DFT results

5L WS$_{2}$ (AbA BaB AcA BaB AbA), bottom-up stacking notation, uppercase anions by optB86b-vdW (remark: not checked against measurements) => Δz between the facing atomic planes of layers 1 and 2 (bottom layer = 1) 3.076 Å, Δz between the facing atomic planes of layers 2 and 3 (bottom layer = 1) 3.067 Å, Δz between the facing atomic planes of layers 3 and 4 (bottom layer = 1) 3.067 Å, Δz between the facing atomic planes of layers 4 and 5 (bottom layer = 1) 3.076 Å
van der Waals stack of 5 MoS$_{2}$ sheets in the order AbA, BcB, AbA, CaC, AbA, bottom-up stacking notation, uppercase anions by optB86b-vdW (remark: not checked against measurements) => Δz between the facing atomic planes of layers 1 and 2 (bottom layer = 1) 3.035 Å, Δz between the facing atomic planes of layers 2 and 3 (bottom layer = 1) 3.034 Å, Δz between the facing atomic planes of layers 3 and 4 (bottom layer = 1) 3.035 Å, Δz between the facing atomic planes of layers 4 and 5 (bottom layer = 1) 3.036 Å
a 5-layer stack of WSe2 in AbA BcB CbC BaB AbA stacking, sites lettered from the bottom, anions in capitals by LDA (remark: not checked against measurements) => Δz between the facing atomic planes of layers 1 and 2 (bottom layer = 1) 3.081 Å, Δz between the facing atomic planes of layers 2 and 3 (bottom layer = 1) 3.073 Å, Δz between the facing atomic planes of layers 3 and 4 (bottom layer = 1) 3.090 Å, Δz between the facing atomic planes of layers 4 and 5 (bottom layer = 1) 3.064 Å
a stack of MoS2, WS2 and WS2 (bottom to top) in AbA BaB AbA stacking, sites lettered from the bottom, anions in capitals, strained to a common lattice by optB86b-vdW (remark: not checked against measurements) => Δz between the facing atomic planes of layers 1 and 2 (bottom layer = 1) 3.067 Å, Δz between the facing atomic planes of layers 2 and 3 (bottom layer = 1) 3.076 Å
5-layer stack of BN in Ab Ca Bc Ab Ba stacking, bottom-up stacking notation, uppercase anions by optB86b-vdW (remark: not checked against measurements) => Δz between the facing atomic planes of layers 1 and 2 (bottom layer = 1) 3.258 Å, Δz between the facing atomic planes of layers 2 and 3 (bottom layer = 1) 3.250 Å, Δz between the facing atomic planes of layers 3 and 4 (bottom layer = 1) 3.247 Å, Δz between the facing atomic planes of layers 4 and 5 (bottom layer = 1) 3.271 Å
a 7-layer stack of MoSe2 in AbA BcB CaC AbA BcB CaC AbA stacking, sites lettered from the bottom, anions in capitals by optB86b-vdW (remark: not checked against measurements) => Δz between the facing atomic planes of layers 1 and 2 (bottom layer = 1) 3.164 Å, Δz between the facing atomic planes of layers 2 and 3 (bottom layer = 1) 3.166 Å, Δz between the facing atomic planes of layers 3 and 4 (bottom layer = 1) 3.166 Å, Δz between the facing atomic planes of layers 4 and 5 (bottom layer = 1) 3.166 Å, Δz between the facing atomic planes of layers 5 and 6 (bottom layer = 1) 3.166 Å, Δz between the facing atomic planes of layers 6 and 7 (bottom layer = 1) 3.165 Å